{"formula": "Mg2Au", "sg": "P4/nmm", "case": "(101) facet", "xc": "DFT (r2SCAN)", "surface energy γ [J/m2]": 0.73}
{"formula": "BaAg8", "sg": "Imm2", "case": "(010) surface", "xc": "DFT (PBEsol)", "surface energy γ [J/m2]": 0.75}
{"formula": "CuTaO3", "sg": "C2/m", "case": "(11-1) facet", "xc": "r2SCAN+U", "remark": "perhaps lowered by a distortion", "surface energy γ [J/m2]": 0.76}
{"formula": "Na3VMn6Ga2As8", "sg": "P-3m1", "case": "(02-21) facet", "xc": "DFT (r2SCAN)", "surface energy γ [J/m2]": 0.79}
{"formula": "CuAl3As2Te2", "sg": "P-4m2", "case": "(001) facet", "xc": "DFT (r2SCAN)", "surface energy γ [J/m2]": 0.37}
{"formula": "rhenium tetrafluoride", "sg": "I4/mmm", "case": "(102) facet", "xc": "r2SCAN+rVV10", "surface energy γ [J/m2]": 0.53}
{"formula": "hollandite KIr4O8", "sg": "I4/m", "case": "(130) facet", "xc": "DFT (PBEsol)", "surface energy γ [J/m2]": 1.23}
{"formula": "NaRhPdSb", "sg": "P4/nmm", "case": "(100) facet", "xc": "DFT (PBEsol)", "surface energy γ [J/m2]": 0.63}
{"formula": "TlScO3", "sg": "R3c", "case": "(01-15) surface", "xc": "DFT (r2SCAN)", "surface energy γ [J/m2]": 1.30}
{"formula": "CoAl5Te3O18", "sg": "P42nm", "case": "(100) facet, spin-restricted", "xc": "DFT (r2SCAN)", "surface energy γ [J/m2]": 1.72}
{"formula": "Sr5P3H", "sg": "P63/mcm", "case": "(11-22) facet", "xc": "r2SCAN+rVV10", "surface energy γ [J/m2]": 0.85}
{"formula": "BaAg4Al", "sg": "P-6m2", "case": "(21-31) facet", "xc": "DFT (r2SCAN)", "surface energy γ [J/m2]": 0.77}
{"formula": "NaVCl6", "sg": "C2/c", "case": "(10-2) facet", "xc": "r2SCAN+rVV10", "remark": "perhaps lowered by a distortion", "surface energy γ [J/m2]": 0.25}
{"formula": "KNa3Ta4Si8O28", "sg": "P1", "case": "(110) surface", "xc": "DFT (r2SCAN)", "surface energy γ [J/m2]": 0.90}
{"formula": "Cu3GaS4", "sg": "P-43m", "case": "(110) facet", "xc": "DFT (r2SCAN)", "surface energy γ [J/m2]": 0.58}
{"formula": "cubic perovskite BaRuO3", "sg": "Pm-3m", "case": "(221) surface", "xc": "DFT (r2SCAN)", "surface energy γ [J/m2]": 1.24}
{"formula": "BaW6Br3Cl11", "sg": "P31c", "case": "(10-12) facet", "xc": "DFT (r2SCAN)", "surface energy γ [J/m2]": 0.16}
{"formula": "NdGaO3", "sg": "Pnma", "case": "(121) surface", "xc": "DFT (r2SCAN)", "surface energy γ [J/m2]": 1.34}
{"formula": "Zn2Al3SiAsTe7", "sg": "Pm", "case": "(011) facet", "xc": "DFT (r2SCAN)", "surface energy γ [J/m2]": 0.42}
{"formula": "MgZn7Se8", "sg": "F-43m", "case": "(210) facet", "xc": "DFT (r2SCAN)", "surface energy γ [J/m2]": 0.70}
{"formula": "Ta4C3P", "sg": "P63/mmc", "case": "(10-12) facet", "xc": "r2SCAN+rVV10", "surface energy γ [J/m2]": 2.65}
{"formula": "scandium niobate", "sg": "I-4m2", "case": "(213) facet", "xc": "DFT (r2SCAN)", "surface energy γ [J/m2]": 1.05}
{"formula": "CsGeH3", "sg": "P21/m", "case": "(11-2) facet", "xc": "r2SCAN+rVV10", "surface energy γ [J/m2]": 0.22}
{"formula": "Pb3Th5O4", "sg": "P4/mmm", "case": "(118) facet", "xc": "DFT (r2SCAN)", "surface energy γ [J/m2]": 1.02}
{"formula": "Zn3Ga4N6", "sg": "Pnnm", "case": "(010) facet", "xc": "DFT (r2SCAN)", "surface energy γ [J/m2]": 1.40}
{"formula": "Zr3W3Sb4Te10", "sg": "R3m", "case": "(02-21) surface", "xc": "r2SCAN+rVV10", "remark": "may be polar", "surface energy γ [J/m2]": 0.90}
{"formula": "Sr6Mg23In", "sg": "Fm-3m", "case": "(100) facet, alternative slab cut", "xc": "DFT (r2SCAN)", "surface energy γ [J/m2]": 0.68}
{"formula": "thorium(IV) phosphide", "sg": "I-43d", "case": "(310) facet", "xc": "DFT (r2SCAN)", "remark": "may be polar", "surface energy γ [J/m2]": 1.31}
{"formula": "W3Mo", "sg": "Pm-3n", "case": "(110) facet", "xc": "DFT (r2SCAN)", "surface energy γ [J/m2]": 3.70}
{"formula": "Li2In3Ge3", "sg": "P63cm", "case": "(0001) surface", "xc": "DFT (PBEsol)", "surface energy γ [J/m2]": 0.64}
{"formula": "VMn7Co4Zn2Ga2", "sg": "P-42m", "case": "(210) facet", "xc": "DFT (r2SCAN)", "surface energy γ [J/m2]": 2.06}
{"formula": "KTlRe2O8", "sg": "P-1", "case": "(1-10) facet", "xc": "DFT (r2SCAN)", "surface energy γ [J/m2]": 0.18}